First-principles data

rhombohedral Sb2Te2S [R-3m, #166] / G₀W₀@HSE06 with spin-orbit coupling / inversion energy by G0W0 (negative if inverted): 0.14 eV / margin of the class by G0W0: 0.14 eV
monoclinic antimony(III) selenide [C2/m, #12] / G₀W₀@HSE06 with spin-orbit coupling / inversion energy by G0W0 (negative if inverted): 1.36 eV / margin of the class by G0W0: 1.36 eV